DFT results

- Ga5V4O16(PO4)·H2O (space group P1, no. 1): DFT-r2SCAN shear modulus 13 GPa, Young's modulus 29 GPa